{"formula": "low-cristobalite SiO2(101) with 4.9 single silanol groups per square nanometre", "case": "reaction O-MoCl3(OH)* + H2O → O-MoCl2(OH)2* + HCl (co-reactant's ligand exchange; following O-H* + MoCl5 → O-MoCl4* + HCl and then O-MoCl4* + H2O → O-MoCl3(OH)* + HCl; the grafted Mo is bonded to one O of the surface), surface supercell of 1.63 nm²", "xc": "transition-state theory on HSE06-D3(BJ)//r2SCAN+rVV10", "remark": "r2SCAN+rVV10 missed its lab check on barriers; the products lie above the transition state", "log10 of the reaction rate per free site in s⁻¹ from the gas at 1 Torr and 200 °C": 2.0, "log10 of the reaction rate per free site in s⁻¹ from the gas at 1 Torr and 300 °C": 1.9, "log10 of the reaction rate per free site in s⁻¹ from the gas at 1 Torr and 400 °C": 1.8, "log10 of the rate constant in s⁻¹ from the adsorbed state at 100 °C": 0.8, "log10 of the rate constant in s⁻¹ from the adsorbed state at 200 °C": 3.1, "log10 of the rate constant in s⁻¹ from the adsorbed state at 300 °C": 4.6}
{"formula": "dimer-reconstructed Si(100)-(2×1) surface with each dimer atom capped by one H", "case": "etch step H2O2(g) → H2O (near the surface, with no covalent bond to it) + O (on its neighbour Si and a further Si), with the surface's Si-Si parted (the first reaction of H2O2 near the Ge-Si back bond of (*Si)2(*SiH)GeH; Ge in place of the reacting Si atom), cell area 1.18 nm²", "xc": "transition-state theory on rev-vdW-DF2//r2SCAN+rVV10", "remark": "r2SCAN+rVV10 missed its lab check on barriers; another bond may react more easily", "log10 of the reaction rate per free site (s⁻¹) from the gas at 1 Torr and 25 °C": -3.4, "log10 of the reaction rate per free site (s⁻¹) from the gas at 1 Torr and 250 °C": -1.0, "log10 of the reaction rate per free site (s⁻¹) from the gas at 1 Torr and 600 °C": 0.5, "log10 of the rate constant (s⁻¹) from the adsorbed state at 25 °C": 2.8, "log10 of the rate constant (s⁻¹) from the adsorbed state at 250 °C": 6.7, "log10 of the rate constant (s⁻¹) from the adsorbed state at 600 °C": 8.8}
{"formula": "bare α-Al2O3(0001)", "case": "etch step PF3(g) → F (on 1 Al) + PF2 (on 1 Al and 1 O) (PF3 breaking its P-F bond), 1.37 nm² cell", "xc": "transition-state theory on RPBE//r2SCAN+rVV10", "remark": "not checked against measurements", "log10 of the reaction rate per free site in s⁻¹ from the gas phase at 1 Torr and 250 °C": -3.2, "log10 of the reaction rate per free site in s⁻¹ from the gas phase at 1 Torr and 600 °C": -1.5}
{"formula": "amorphous Si3N4 with 4.3 NH2 and 4.3 NH per nm²", "case": "etch step (*N)3SiF + HF(g) → (*N)2SiF2 + *NH (HF breaking the Si-N back bond), at the Si that starts bonded to F at 1.60, N at 1.73, N at 1.76 and N at 1.78 Å, whose 1.78 Å bond breaks, 1.16 nm² cell", "xc": "transition-state theory on HSE06-D3(BJ)//r2SCAN+rVV10", "remark": "r2SCAN+rVV10 missed its lab check on barriers; its edge-sharing tetrahedra may be unusually reactive; one patch of a glass that a learned potential made; one site of one small amorphous model; the surface is metastable, as it has a lower form", "log10 of the reaction rate per free site in s⁻¹ from the gas phase at 1 Torr and 250 °C": -3.0, "log10 of the reaction rate per free site in s⁻¹ from the gas phase at 1 Torr and 600 °C": -0.8, "log10 of the rate constant in s⁻¹ for reaction from the adsorbed state at 25 °C": -9.3, "log10 of the rate constant in s⁻¹ for reaction from the adsorbed state at 250 °C": -0.1, "log10 of the rate constant in s⁻¹ for reaction from the adsorbed state at 600 °C": 4.8}
{"formula": "otherwise H-covered Si(001)-2×1", "case": "reaction SbH3(g) → SbH2* + H* (dissociative adsorption; SbH2 goes to the Ge atom and H to the Si atom) at the two atoms of one dimer (bare Si and bare Ge), 2.36 nm² cell", "xc": "transition-state theory on r2SCAN+rVV10", "remark": "this method missed its lab check on barriers", "log10 of the reaction rate per free site in s⁻¹ from the gas at 1 Torr and 600 °C": 4.3, "log10 of the reaction rate per free site in s⁻¹ from the gas at 1 Torr and 800 °C": 3.9, "log10 of the reaction rate per free site in s⁻¹ from the gas at 1 Torr and 1000 °C": 3.7, "log10 of the rate constant in s⁻¹ from the adsorbed state at 400 °C": 9.8, "log10 of the rate constant in s⁻¹ from the adsorbed state at 600 °C": 10.3, "log10 of the rate constant in s⁻¹ from the adsorbed state at 800 °C": 10.6}
{"formula": "α-AlF3(01-12) at its fivefold site", "case": "ligand transfer F* + BCl3 → Cl* + BFCl2, which hands Cl to a top Al atom (originally bonded to 5 F), 1.92 nm² cell", "xc": "transition-state theory on RPBE//r2SCAN+rVV10", "remark": "r2SCAN+rVV10 missed its lab check on barriers; a lower path may exist; the products lie above the transition state; the saddle may be that of another motion", "log10 of the reaction rate per free site (s⁻¹) from the gas at 1 Torr and 150 °C": -7.4, "log10 of the reaction rate per free site (s⁻¹) from the gas at 1 Torr and 250 °C": -5.8, "log10 of the reaction rate per free site (s⁻¹) from the gas at 1 Torr and 350 °C": -4.8}
{"formula": "clean Ge(100)-p(2×2) surface with buckled dimers", "case": "etch step PF3(g) → F (on 1 Ge) + PF2 (on 1 Ge) (PF3 breaking its P-F bond), in-plane cell area of 1.28 nm²", "xc": "transition-state theory on rev-vdW-DF2//r2SCAN+rVV10", "remark": "not checked against measurements; a higher saddle may lie on the way", "log10 of the reaction rate per free site in s⁻¹ from the gas phase at 1 Torr and 25 °C": 2.4, "log10 of the reaction rate per free site in s⁻¹ from the gas phase at 1 Torr and 250 °C": 2.0, "log10 of the reaction rate per free site in s⁻¹ from the gas phase at 1 Torr and 600 °C": 2.0, "log10 of the rate constant in s⁻¹ for reaction from the adsorbed state at 25 °C": 6.1, "log10 of the rate constant in s⁻¹ for reaction from the adsorbed state at 250 °C": 8.9, "log10 of the rate constant in s⁻¹ for reaction from the adsorbed state at 600 °C": 10.5}
{"formula": "pristine monoclinic HfO2(001)", "case": "etch step CH2F2(g) → CH2F (on 1 Hf and 1 O) + F (on 2 Hf) (CH2F2 breaking its C-F bond), cell area 1.06 nm²", "xc": "transition-state theory on RPBE//r2SCAN+rVV10", "remark": "not checked against measurements; the surface is metastable, as it has a lower form", "log10 of the reaction rate per free site (s⁻¹) from the gas at 1 Torr and 25 °C": -18.5, "log10 of the reaction rate per free site (s⁻¹) from the gas at 1 Torr and 250 °C": -10.0, "log10 of the reaction rate per free site (s⁻¹) from the gas at 1 Torr and 600 °C": -5.2}
{"formula": "H-terminated Si(001)-(2×1) apart from the reaction site, with one subsurface C atom directly below the reaction site", "case": "reaction SiHCl3(g) → SiHCl2* + Cl* (dissociative adsorption) at the two atoms of one dimer (bare Si and bare Si), surface supercell of 2.36 nm²", "xc": "transition-state theory on r2SCAN+rVV10", "remark": "this method missed its lab check on barriers", "log10 of the reaction rate per free site in s⁻¹ from the gas at 1 Torr and 400 °C": 2.3, "log10 of the reaction rate per free site in s⁻¹ from the gas at 1 Torr and 600 °C": 2.1, "log10 of the reaction rate per free site in s⁻¹ from the gas at 1 Torr and 800 °C": 2.0, "log10 of the reaction rate per free site in s⁻¹ from the gas at 1 Torr and 1000 °C": 2.0, "log10 of the rate constant in s⁻¹ from the adsorbed state at 400 °C": 10.6, "log10 of the rate constant in s⁻¹ from the adsorbed state at 600 °C": 10.9}
{"formula": "Si0.25Ge0.75(001)-(2×1) with H background coverage around the reaction site", "case": "reaction SiH2Cl2(g) → SiH2Cl* + Cl* (dissociative adsorption) at the two atoms of one dimer (bare Si and bare Si), surface supercell of 2.51 nm²", "xc": "transition-state theory on r2SCAN+rVV10", "remark": "this method missed its lab check on barriers; one random arrangement of the alloy", "log10 of the reaction rate per free site in s⁻¹ from the gas at 1 Torr and 300 °C": 3.1, "log10 of the reaction rate per free site in s⁻¹ from the gas at 1 Torr and 400 °C": 2.9, "log10 of the reaction rate per free site in s⁻¹ from the gas at 1 Torr and 500 °C": 2.7, "log10 of the rate constant in s⁻¹ from the adsorbed state at 300 °C": 10.8, "log10 of the rate constant in s⁻¹ from the adsorbed state at 400 °C": 11.0, "log10 of the rate constant in s⁻¹ from the adsorbed state at 500 °C": 11.1}
{"formula": "(110) face of rutile TiO2 without adsorbates", "case": "etch step SOCl2(g) → Cl (on 1 Ti) + SOCl (on 1 O and 1 Ti) (SOCl2 breaking its S-Cl bond), cell area 1.15 nm²", "xc": "transition-state theory on HSE06-D3(BJ)//r2SCAN+rVV10", "remark": "not checked against measurements; sensitive to the slab's thickness", "log10 of the reaction rate per free site (s⁻¹) from the gas at 1 Torr and 600 °C": 3.8, "log10 of the rate constant (s⁻¹) from the adsorbed state at 25 °C": 6.5, "log10 of the rate constant (s⁻¹) from the adsorbed state at 250 °C": 8.8, "log10 of the rate constant (s⁻¹) from the adsorbed state at 600 °C": 10.1}